1. B hopping along Si²⁺-N(for O)-Si⁴⁺ at a Si(001)/SiO2 interface, model B (across 20: Si-O-Si 149°): PET-MAD (a learned potential) energy difference for the hop (final minus initial) 0.722 eV, migration energy barrier 1.38 eV
2. Ge jump along O–Pb–O at Si(001)/SiO2 with interface roughness (Pb replacing Si⁴⁺, around 32, Si–O–Si bond angles of 163° and 128°): PET-MAD (a learned potential) formation energy referenced to the atom in crystalline Si -2.37 eV, energy difference for the hop (final minus initial) 1.00 eV
3. insertion of Al(CH3) into the H3Si–PH2 bond: MP2 (PySCF, basis: jun-cc-pV(Q+d)Z) binding energy of the pre-reaction complex 14.76 kJ mol⁻¹, activation barrier for insertion 40.36 kJ mol⁻¹, reaction energy ΔE -148.47 kJ mol⁻¹
4. B hopping along NH(for O)-Si⁴⁺-O at a thick rough Si(001)/SiO2 interface, model C (around 34: Si-O-Si 150° and 149°): PET-MAD (a learned potential) energy difference for the hop (final minus initial) -1.25 eV, migration energy barrier 1.57 eV
5. O/Cu(111) at +5.5% strain: PET-MAD (a learned potential) E_ad of O at 1/4 ML coverage -2.96 eV, E_ads(O) from 1/4 to 1/2 ML -1.87 eV, adsorption energy E_ads of the O added between 1/2 and 1 ML -0.163 eV, out-of-plane O vibration frequency at 1/4 monolayer 402 cm⁻¹
6. B for Ge in the film (site 4, with 4 Ti and 3 Si as neighbours) at a contact of amorphous Ti0.33(Si,Ge)0.67 on Si0.5Ge0.5, sample 2: r2SCAN (VASP, relaxed) energy change on segregation from the bulk -0.494 eV, electron Schottky barrier shift Δφ_Bn 0.0234 eV, dopant-induced volume change ΔV -6.39 Å³
7. a Σ27(115) grain boundary in Ir with Cl for its tight atom: PET-MAD (a learned potential) segregation energy per point defect -1.03 eV, excess volume 0.717 angstrom
8. O-decorated (11-21) grain boundary of Ru (interstitial site no. 1): LDA (SIESTA, on a learned potential's structure, single-ζ) specific grain boundary resistance 0.6825 fΩ m²
9. As for Si in plane 2 (site 1, with 4 Si as neighbours) at a contact of amorphous Ti0.50Si0.50 on Si, sample 1: a tunnelling model on r2SCAN (our DFT code, unrelaxed) log₁₀ of the contact resistance-area product in Ω·cm² -9.46
10. a-SiO2 model D with Na hopping by the O-Si(IV)-O route around site 18 (Si-O-Si = 116° and 148°): PET-MAD (a learned potential) formation energy referenced to the atom in crystalline Si -4.25 eV, migration energy barrier 3.81 eV
11. SiO2/Si(110) interface (structure D) with Ge moving from O via Si⁴⁺ to O-site S (around site 12, Si-O-Si bridge angles 128° and 127°): r2SCAN (CP2K, relaxed, arrangements: 3) formation energy referenced to the atom in crystalline Si 3.64 eV, energy difference for the hop (final minus initial) -0.188 eV
12. oxygen adsorbed on Ag(111) after dosing 30 L O2 at 400 K: kinetic Monte Carlo on PET-MAD (a learned potential) surface coverage of O atoms 0.21 ML
13. As for Ge in the film (site 3, with 1 Ti and 3 Ge as neighbours) at a contact of amorphous Ti0.50(Si,Ge)0.50 on Si0.5Ge0.5, sample 11: a tunnelling model on r2SCAN (VASP, relaxed) log₁₀ of the contact resistance-area product in Ω·cm² -8.83
14. amorphous Ti0.50Si0.50 contact on Si (sample 23) with P at void site 1 of the film, next to 3 Ti and 3 Si atoms: PET-MAD (a learned potential, unrelaxed) energy change on segregation from the bulk 0.405 eV
15. P-for-Si substitution at plane 4, site 1 (4-fold coordinated by Si) in a-Zr0.50Si0.50-on-Si contact sample 3: r2SCAN (VASP, relaxed) energy change on segregation from the bulk -0.366 eV, electron Schottky barrier shift Δφ_Bn -0.690 eV, dopant-induced volume change ΔV -0.630 Å³
16. O* on -2.5%-strained Mg_ML/Cd/Mg(0001): PET-MAD (a learned potential) E_ad of O at 1/4 ML coverage -5.30 eV, E_ads(O) from 1/4 to 1/2 ML -5.53 eV, adsorption energy E_ads of the O added between 1/2 and 1 ML -5.62 eV, out-of-plane O vibration frequency at 1/4 monolayer 179 cm⁻¹
17. Be hopping along Si⁰-Si¹⁺-O at a Si(111)/SiO2 interface, model E (entry 21: Si-Si 2.38 Å, Si-O-Si 127°) at -1.5% strain: PET-MAD (a learned potential) formation energy referenced to the atom in crystalline Si 0.606 eV, migration energy barrier 0.0337 eV
18. Si hopping along Si⁴⁺-O-Si⁴⁺ in amorphous SiO2 with an oxygen vacancy (across 27: Si-O-Si 132°) at -5.0% strain: r2SCAN (CP2K, relaxed, arrangements: 3, force limit: 0.03) formation energy referenced to the atom in crystalline Si 2.68 eV, energy difference for the hop (final minus initial) -0.370 eV
19. O* on +2%-strained Pt_ML/Ir/Pt(111): r2SCAN (VASP, free layers: 2, k points: 12, layers: 4, spin orbit: False) E_ad of O at 1/4 ML coverage -1.16 eV, E_ads(O) from 1/4 to 1/2 ML -0.839 eV, ΔΦ at 1/4 ML 0.24 eV, out-of-plane O vibration frequency at 1/4 monolayer 411 cm⁻¹
20. oxygen on a monolayer of Re on Pd on Pt(111) at +8.3% strain: PET-MAD (a learned potential) E_ad of O at 1/4 ML coverage -7.11 eV, E_ads(O) from 1/4 to 1/2 ML -4.75 eV, adsorption energy E_ads of the O added between 1/2 and 1 ML -3.59 eV, out-of-plane O vibration frequency at 1/4 monolayer 502 cm⁻¹
21. S-doped Ru (10-13) GB (model 2, dopants at interstitial site 1 and the open substitutional site): PET-MAD (a learned potential) segregation energy per point defect -0.571 eV, grain boundary energy (GBE) 0.0956 J/m², excess volume 1.10 angstrom
22. a (20-21) grain boundary in Ru: PET-MAD (a learned potential) grain boundary energy (GBE) 0.824 J/m², excess volume 0.114 angstrom
23. Ga hopping along O-Si⁴⁺-O at a Si(001)/SiO2 interface, model A (around 6: Si-O-Si 131° and 137°): PET-MAD (a learned potential) energy difference for the hop (final minus initial) 1.45 eV, migration energy barrier 2.04 eV
24. Σ = 7 (123) CSL boundary in copper with C inserted at interstitial position 1 and a second C in place of the tightly packed Cu atom: PET-MAD (a learned potential) segregation energy per point defect -1.04 eV, grain boundary energy (GBE) -0.476 J/m², excess volume 0.745 angstrom